crystal, symmetry, functional, result
Ni6RuPt, #123, DFT (r2SCAN), "electrons per atom (filled shells, Ni 3d) 8.7; band centre from the Fermi level (filled shells, Ni 3d) -2.35 eV; electrons per atom (filled shells, Ru 4d) 7.4; band centre from the Fermi level (filled shells, Ru 4d) -3.14 eV; electrons per atom (filled shells, Pt 5d) 9.1; band centre from the Fermi level (filled shells, Pt 5d) -3.81 eV"
BaRh2In3, #63, DFT (r2SCAN), "electrons per atom (filled shells, In 5p) 2.2; band centre from the Fermi level (filled shells, In 5p) -2.81 eV"
C6H7Br2N, #14, r²SCAN+rVV10, "electrons per atom (filled shells, C 2p) 2.8; band centre from the valence band top (filled shells, C 2p) -5.37 eV; electrons per atom (filled shells, H 1s) 0.6; band centre from the valence band top (filled shells, H 1s) -6.26 eV; electrons per atom (filled shells, N 2p) 3.2; band centre from the valence band top (filled shells, N 2p) -6.78 eV"
Ti5RuRh4, P4/mmm, DFT (r2SCAN), "electrons per atom (filled shells, Ti 3d) 2.8; band centre from the Fermi level (filled shells, Ti 3d) -2.91 eV; electrons per atom (filled shells, Ru 4d) 7.4; band centre from the Fermi level (filled shells, Ru 4d) -3.32 eV; electrons per atom (filled shells, Rh 4d) 8.3; band centre from the Fermi level (filled shells, Rh 4d) -3.67 eV"
TaPdPt, #40, DFT (r2SCAN), "electrons per atom (filled shells, Ta 5d) 3.8; band centre from the Fermi level (filled shells, Ta 5d) -3.39 eV; electrons per atom (filled shells, Pd 4d) 9.2; band centre from the Fermi level (filled shells, Pd 4d) -3.68 eV; electrons per atom (filled shells, Pt 5d) 8.9; band centre from the Fermi level (filled shells, Pt 5d) -3.99 eV"
Na3BaSr2Sb3, Amm2, r²SCAN+rVV10, "electrons per atom (filled shells, Ba 5p) 6.0; band centre from the valence band top (filled shells, Ba 5p) -13.43 eV; electrons per atom (filled shells, Sb 5s) 1.8; band centre from the valence band top (filled shells, Sb 5s) -7.97 eV; electrons per atom (filled shells, Sb 5p) 4.9; band centre from the valence band top (filled shells, Sb 5p) -1.08 eV"
Ca3Pt9B2As, #164, DFT (r2SCAN), "electrons per atom (filled shells, As 4p) 3.7; band centre from the Fermi level (filled shells, As 4p) -5.11 eV"
chlorothionite K2Cu(SO4)Cl2, -, r²SCAN+U, "electrons per atom (filled shells, K 3p) 6.0; band centre from the valence band top (filled shells, K 3p) -11.26 eV; electrons per atom (filled shells, Cu 3d) 9.3; band centre from the valence band top (filled shells, Cu 3d) -3.18 eV; electrons per atom (filled shells, S 3p) 1.2; band centre from the valence band top (filled shells, S 3p) -6.33 eV"
TaNi9Sn2, P4/mmm, DFT (r2SCAN), "electrons per atom (filled shells, Ta 5d) 4.1; band centre from the Fermi level (filled shells, Ta 5d) -3.85 eV; electrons per atom (filled shells, Ni 3d) 8.9; band centre from the Fermi level (filled shells, Ni 3d) -2.23 eV; electrons per atom (filled shells, Sn 5s) 1.4; band centre from the Fermi level (filled shells, Sn 5s) -8.88 eV"
CH4O7P2Pu, #2, r²SCAN+rVV10, "electrons per atom (filled shells, C 2p) 3.6; band centre from the valence band top (filled shells, C 2p) -4.31 eV; electrons per atom (filled shells, P 3p) 1.2; band centre from the valence band top (filled shells, P 3p) -5.33 eV; electrons per atom (filled shells, O 2p) 4.9; band centre from the valence band top (filled shells, O 2p) -3.16 eV"
Sr4AuIn, #62, DFT (r2SCAN), "electrons per atom (filled shells, Au 5d) 9.9; band centre from the Fermi level (filled shells, Au 5d) -4.60 eV; electrons per atom (filled shells, In 5s) 1.7; band centre from the Fermi level (filled shells, In 5s) -4.99 eV; electrons per atom (filled shells, In 5p) 3.3; band centre from the Fermi level (filled shells, In 5p) -0.92 eV"
Ra3VO5, #140, r²SCAN+U, "electrons per atom (filled shells, V 3d) 3.1; band centre from the valence band top (filled shells, V 3d) -4.34 eV; electrons per atom (filled shells, O 2p) 5.2; band centre from the valence band top (filled shells, O 2p) -4.01 eV"
YbPdIn2, #63, DFT (r2SCAN), "electrons per atom (filled shells, In 5s) 1.0; band centre from the Fermi level (filled shells, In 5s) -5.99 eV; electrons per atom (filled shells, In 5p) 2.1; band centre from the Fermi level (filled shells, In 5p) -2.83 eV"
PdSnSe2, #31, DFT (r2SCAN), "electrons per atom (filled shells, Pd 4d) 9.0; band centre from the Fermi level (filled shells, Pd 4d) -3.53 eV; electrons per atom (filled shells, Sn 5s) 1.6; band centre from the Fermi level (filled shells, Sn 5s) -7.06 eV; electrons per atom (filled shells, Sn 5p) 2.1; electrons per atom (filled shells, Se 4p) 4.4"
Tl2SrPaBr8, #10, r²SCAN+rVV10, "electrons per atom (filled shells, Br 4p) 5.4; band centre from the valence band top (filled shells, Br 4p) -3.18 eV"
Y2FeIn3, #194, DFT (r2SCAN), "electrons per atom (filled shells, Y 4d) 2.1; band centre from the Fermi level (filled shells, Y 4d) -1.78 eV; electrons per atom (filled shells, Fe 3d) 6.6; band centre from the Fermi level (filled shells, Fe 3d) -2.79 eV; electrons per atom (filled shells, In 5s) 1.1; band centre from the Fermi level (filled shells, In 5s) -6.09 eV"